First-principles data

crystal; case; method; remark; reaction enthalpy at 298 K [eV]
the reaction Ir(CH2CHCH2)3(g) + 3/2 H2(g) → Ir(s) + 3 CH3CHCH2(g); -; ωB97M-V with measured sublimation enthalpies; this method missed its lab check; -2.09
the reaction Ru(Me-amd)2(CO)2(g) + 2 N2H4(g) → Ru(s) + 8 HCN(g) + 2 CO(g) + 9 H2(g); Me-amd: N,N'-dimethylacetamidinate; ωB97M(2) with measured sublimation enthalpies; the same calculation in ωB97M-V missed its lab check; 10.09
reaction CoCp(CO)2(g) + 2 SiH3CH3(g) → CoSi2(s) + 7/2 C2H2(g) + 2 CO(g) + 5 H2(g); -; ωB97M-V with measured sublimation enthalpies and rev-vdW-DF2's formation energy of the solid; this method missed its lab check; 6.67
reaction 2 MoOF4(g) + 6 HI(g) → Mo(s) + MoO2F2(g) + 3 I2(g) + 6 HF(g); -; ωB97M-V with measured sublimation enthalpies; this method missed its lab check; 0.86
reaction 3/2 [NiCl2]2(g) + SiCl4(g) + 5 H2(g) → Ni3Si(s) + 10 HCl(g); -; ωB97M(2) with measured sublimation enthalpies and rev-vdW-DF2's formation energy of the solid; the same calculation in ωB97M-V missed its lab check; 0.02
reaction Rh(acac)(CO)2(g) + 3/4 chd(g) → Rh(s) + 5/4 C6H6(g) + 4 CO(g) + 11/4 H2(g); acac: acetylacetonate, chd: 1,3-cyclohexadiene; ωB97M-V with measured sublimation enthalpies; this method missed its lab check; 2.09
reaction 7 AlH3(N(CH3)3)(g) + TiI4(g) → Al3Ti(s) + 4 AlH2I(g) + 7 N(CH3)3(g) + 13/2 H2(g); -; ωB97M(2) with measured sublimation enthalpies and rev-vdW-DF2's formation energy of the solid; the same calculation in ωB97M-V missed its lab check; 3.01
reaction Mo(CO)6(g) + Si2Cl6(g) + 3 H2(g) → MoSi2(s) + 6 CO(g) + 6 HCl(g); -; ωB97M(2) with measured sublimation enthalpies and rev-vdW-DF2's formation energy of the solid; the same calculation in ωB97M-V missed its lab check; 5.82
reaction Ni(iPr-dad)2(g) + 4 SiH3Cl(g) → NiSi2(s) + iPr-dad(g) + CH3CHCH2(g) + CH2CCH2(g) + 2 SiCl2(g) + 2 HCN(g) + 8 H2(g); iPr-dad: 1,4-diisopropyl-1,4-diazabutadiene; ωB97M-V with measured sublimation enthalpies and rev-vdW-DF2's formation energy of the solid; this method missed its lab check; 6.37